Relaxed structures from a DFT study of these cases:
- cleavage on the (011) plane of PtSi (Pnma); MnP-type structure, axes b < a < c, cut between atomic planes 1.03 Å apart, with Si outermost on both sides
- the (011) surface of PtSi (Pnma); MnP-type structure, axes b < a < c, cut between atomic planes 1.03 Å apart, with Si outermost on both sides

They can include metastable forms, forms that only their symmetry keeps from distorting, and reference structures, such as a clean host or a free molecule. Many lattices were held, and may come from another functional. Learned potentials proposed many of the starting structures, and made any amorphous part.

A slab (20 Pt and 20 Si atoms), relaxed in r2SCAN with the first 10 atoms held:
40
Lattice="5.6121 0 0 0 6.961 0 0 0 27.9" pbc="T T F"
Si 3.805 2.232 12.423
Si 4.613 5.713 12.423
Si 1.807 0.456 13.457
Si 0.999 3.936 13.457
Pt 0.038 1.863 14.31
Pt 2.768 5.343 14.31
Pt 2.844 2.433 14.657
Pt 5.574 5.914 14.657
Si 3.805 0.36 15.51
Si 4.613 3.841 15.51
Si 4.656 1.915 6.447
Si 1.678 4.037 7.318
Si 0.849 0.578 7.363
Pt 2.75 1.937 7.996
Pt 5.554 5.464 8.338
Pt 2.684 6.045 8.447
Pt 5.545 2.609 8.691
Si 3.689 4.018 9.208
Si 4.493 0.492 9.29
Si 1.787 2.305 10.326
Si 1.05 5.763 10.401
Pt 2.782 0.269 11.227
Pt 0.027 3.727 11.309
Pt 2.847 4.289 11.524
Pt 5.58 0.796 11.568
Si 1.023 2.093 16.568
Si 1.821 5.576 16.571
Pt 0.044 0.024 17.416
Pt 2.765 3.554 17.514
Pt 5.575 4.071 17.649
Pt 2.828 0.606 17.662
Si 4.601 1.99 18.56
Si 3.913 5.588 18.586
Si 1.749 3.884 19.791
Si 0.916 0.38 19.898
Pt 2.853 1.871 20.277
Pt 5.539 5.257 20.375
Pt 0.024 2.43 20.577
Pt 2.774 5.895 20.583
Si 3.854 3.85 21.363

A slab (20 Pt and 20 Si atoms), relaxed in r2SCAN with the first 8 atoms held:
40
Lattice="5.6121 0 0 0 6.961 0 0 0 29" pbc="T T F"
Si 1.807 0.456 13.457
Si 0.999 3.936 13.457
Pt 0.038 1.863 14.31
Pt 2.768 5.343 14.31
Pt 2.844 2.433 14.657
Pt 5.574 5.914 14.657
Si 3.805 0.36 15.51
Si 4.613 3.841 15.51
Si 4.533 0.538 7.057
Si 1.663 4.003 7.53
Pt 2.78 1.986 8.207
Pt 5.497 5.505 8.266
Pt 5.547 2.483 8.458
Pt 2.702 5.967 8.49
Si 3.789 3.964 9.192
Si 4.554 0.477 9.475
Si 1.673 2.216 10.295
Si 1.044 5.747 10.335
Pt 2.764 0.221 11.232
Pt 0.045 3.71 11.255
Pt 2.863 4.246 11.512
Pt 5.584 0.781 11.645
Si 3.791 2.205 12.403
Si 4.586 5.663 12.423
Si 1.026 2.114 16.544
Si 1.821 5.572 16.564
Pt 0.028 0.035 17.322
Pt 2.749 3.531 17.455
Pt 2.848 0.595 17.735
Pt 5.567 4.067 17.712
Si 4.568 2.03 18.632
Si 3.939 5.561 18.672
Si 1.058 0.339 19.492
Si 1.823 3.813 19.775
Pt 2.91 1.809 20.477
Pt 0.065 5.293 20.509
Pt 0.115 2.271 20.701
Pt 2.832 5.791 20.76
Si 3.949 3.774 21.437
Si 1.079 0.278 21.91

A slab (20 Pt and 20 Si atoms), relaxed in r2SCAN with the first 10 atoms held:
40
Lattice="5.6121 0 0 0 6.961 0 0 0 27.9" pbc="T T F"
Si 3.805 2.232 12.423
Si 4.613 5.713 12.423
Si 1.807 0.456 13.457
Si 0.999 3.936 13.457
Pt 0.038 1.863 14.31
Pt 2.768 5.343 14.31
Pt 2.844 2.433 14.657
Pt 5.574 5.914 14.657
Si 3.805 0.36 15.51
Si 4.613 3.841 15.51
Si 4.278 4.212 6.514
Si 1.109 0.656 7.268
Si 2.05 4.121 7.457
Pt 0.117 5.564 7.961
Pt 0.042 2.732 8.073
Pt 2.819 1.966 8.388
Pt 2.888 6.08 8.682
Si 4.753 0.622 9.095
Si 3.931 4.001 9.349
Si 1.03 5.804 10.297
Si 1.782 2.274 10.463
Pt 0.015 3.775 11.175
Pt 2.776 0.203 11.362
Pt 5.56 0.838 11.434
Pt 2.817 4.269 11.619
Si 1.041 2.082 16.566
Si 1.836 5.567 16.572
Pt 0.056 0.014 17.409
Pt 2.775 3.544 17.521
Pt 5.588 4.063 17.643
Pt 2.841 0.595 17.667
Si 4.613 1.981 18.559
Si 3.924 5.577 18.587
Si 1.755 3.866 19.795
Si 0.93 0.363 19.887
Pt 2.861 1.852 20.277
Pt 5.55 5.243 20.381
Pt 0.035 2.411 20.58
Pt 2.784 5.877 20.585
Si 3.865 3.828 21.358

A slab (20 Pt and 20 Si atoms), relaxed in r2SCAN with the first 8 atoms held:
40
Lattice="5.6121 0 0 0 6.961 0 0 0 29" pbc="T T F"
Si 1.807 0.457 13.456
Si 0.999 3.937 13.456
Pt 0.038 1.864 14.309
Pt 2.768 5.344 14.309
Pt 2.845 2.434 14.656
Pt 5.574 5.915 14.656
Si 3.805 0.361 15.509
Si 4.613 3.841 15.509
Si 4.205 3.943 6.738
Si 1.929 4.111 7.499
Pt 0.009 5.448 8.144
Pt 2.982 2.062 8.393
Pt 0.13 2.645 8.365
Pt 2.843 6.06 8.701
Si 4.812 0.544 9.058
Si 3.946 4.047 9.392
Si 1.028 5.817 10.316
Si 1.731 2.24 10.359
Pt 0.03 3.756 11.221
Pt 2.777 0.225 11.325
Pt 5.573 0.813 11.489
Pt 2.829 4.254 11.589
Si 3.809 2.208 12.412
Si 4.61 5.711 12.403
Si 1.002 2.067 16.563
Si 1.804 5.571 16.553
Pt 2.783 3.524 17.376
Pt 0.04 0.004 17.476
Pt 2.835 0.592 17.641
Pt 5.582 4.023 17.744
Si 4.584 1.961 18.65
Si 3.882 5.539 18.606
Si 1.667 3.731 19.573
Si 0.8 0.273 19.908
Pt 2.769 1.718 20.264
Pt 5.482 5.133 20.6
Pt 2.631 5.716 20.572
Pt 5.603 2.331 20.821
Si 3.684 3.667 21.466
Si 1.408 3.836 22.227

A slab (20 Pt and 20 Si atoms), relaxed in r2SCAN with the first 8 atoms held:
40
Lattice="5.6121 0 0 0 6.961 0 0 0 26.9" pbc="T T F"
Si 1.806 0.456 12.424
Si 0.999 3.936 12.424
Pt 0.038 1.863 13.277
Pt 2.767 5.343 13.277
Pt 2.844 2.433 13.623
Pt 5.573 5.914 13.623
Si 3.805 0.36 14.477
Si 4.612 3.84 14.477
Si 0.997 0.482 6.338
Si 1.8 3.964 6.336
Pt 2.785 1.898 7.294
Pt 0.014 5.378 7.296
Pt 0.037 2.537 7.466
Pt 2.762 6.018 7.464
Si 4.605 0.474 8.177
Si 3.805 3.954 8.175
Si 1.732 2.263 9.364
Si 1.069 5.742 9.364
Pt 2.774 0.231 10.242
Pt 0.028 3.711 10.245
Pt 5.563 0.786 10.504
Pt 2.85 4.268 10.5
Si 3.815 2.213 11.375
Si 4.6 5.692 11.377
Si 1.011 2.084 15.524
Si 1.796 5.563 15.526
Pt 0.048 0.029 16.397
Pt 2.761 3.509 16.401
Pt 2.837 0.584 16.659
Pt 5.583 4.066 16.656
Si 4.541 2.034 17.537
Si 3.878 5.514 17.537
Si 1.005 0.342 18.723
Si 1.806 3.822 18.725
Pt 2.848 1.758 19.437
Pt 5.574 5.239 19.435
Pt 5.596 2.399 19.605
Pt 2.826 5.879 19.606
Si 4.614 0.334 20.563
Si 3.811 3.813 20.565
